Calculated properties

Crystal, Symmetry, Theory, Remark, net magnetic moment μ [μ_B/atom]
PtMgSc3P5, P21/m, r2SCAN+rVV10, -, 0.00
HfAuBiTe4, P63mc, r2SCAN+rVV10, -, 0.00
AlVTi2, P42/mmc, r2SCAN, the magnetic order is undecided, 0.09
NiBiO2F, Cc, r2SCAN+rVV10, -, 0.00
InRbGeCl6, F-43m, r2SCAN, -, 0.00
Mn2CN, P-4m2, r2SCAN, -, 0.00
zirconyl oxalate, C2/c, r2SCAN+rVV10, -, 0.00
Au2Cu3Ti, Pmm2, r2SCAN, -, 0.05
SnCa3O4, Pmc21, r2SCAN, -, 0.00
Rh2Co, Pnma, r2SCAN, -, 1.13
ZnCdMgO3, Pm, r2SCAN, -, 0.00
Ti2HfO6, C2/m, r2SCAN, -, 0.00
RuCoS4, P21/c, r2SCAN, -, 0.17
WTa3, Immm, r2SCAN, -, 0.00
FeMnO3, P-1, r2SCAN+U, -, 0.20
FeHfSi3, Immm, r2SCAN, the magnetic order is undecided, 0.01